[DFT (r2SCAN)] La2Pd3P4 (P-4m2): lanthanum 5d density of states at the Fermi energy per eV per lanthanum atom = 0.33, lanthanum 4f density of states at the Fermi energy per eV per lanthanum atom = 0.099, palladium 4d density of states at the Fermi energy per eV per palladium atom = 0.26, phosphorus 3p density of states at the Fermi energy per eV per phosphorus atom = 0.28
[DFT (r2SCAN)] Cr5Rh6Cu (Immm): chromium 3d density of states at the Fermi energy per eV per chromium atom = 0.81, rhodium 4d density of states at the Fermi energy per eV per rhodium atom = 0.68, copper 3d density of states at the Fermi energy per eV per copper atom = 0.24
[DFT (r2SCAN)] YRhIn5 (P4/mmm, no. 123): yttrium 4d density of states at the Fermi energy per eV per yttrium atom = 0.41, rhodium 4d density of states at the Fermi energy per eV per rhodium atom = 0.33, indium 5s density of states at the Fermi energy per eV per indium atom = 0.044, indium 5p density of states at the Fermi energy per eV per indium atom = 0.21
[DFT (r2SCAN)] Zr6CoGa2H10 (P-62c, no. 190): zirconium 4d density of states at the Fermi energy per eV per zirconium atom = 0.38, cobalt 3d density of states at the Fermi energy per eV per cobalt atom = 0.37, gallium 4s density of states at the Fermi energy per eV per gallium atom = 0.007, gallium 4p density of states at the Fermi energy per eV per gallium atom = 0.085, hydrogen 1s density of states at the Fermi energy per eV per hydrogen atom = 0.009